Simulation summary

crystal; symmetry; system; method; remark; log₁₀[Φ/(atoms m⁻¹ s⁻¹)] at 100 °C; log₁₀[Φ/(atoms m⁻¹ s⁻¹)] at 400 °C; log₁₀[Φ/(atoms m⁻¹ s⁻¹)] at 800 °C
cubic Al; No. 225; sulfur diffusing interstitially, p(H₂S) = p(H₂) = 1 bar, assuming a dilute solution and no compound formation; r²SCAN+rVV10 + harmonic transition-state theory on rescaled r²SCAN geometries and vibrations; "not checked against measurements; the barrier differs much at the rougher settings that chose the path"; -14.4; 0.9; 8.2
cubic Al1 Rh1; No. 221; bromine diffusing interstitially, p(Br₂) = 1 bar, dilute-solution approximation, compound formation neglected; RPBE + harmonic transition-state theory on rescaled r²SCAN geometries and vibrations; "not checked against measurements; the small cell strains the interstitial, raising its energy; the small cell strains the saddle, raising its energy"; -110.7; -53.6; -27.1